Simulation summary

Crystal & Case & Method & Remark & C_Q (e²qQ/h) of ¹⁷O [MHz] & η (EFG) \\
\hline
InGaZnO4 in the amorphous phase & O atom (bonded to 1 In, 1 Ga and 2 Zn; 3.75 Å from the defect) at an O vacancy (charge 0; the missing O was bonded to 3 In and 1 Ga; nearest metals In at 1.9 Å, In at 2.0 Å, In at 2.5 Å, Ga at 2.5 Å and Ga at 2.9 Å) & r2SCAN & such values missed their lab check; a learned potential made the glass & 3.00 & 0.43 \\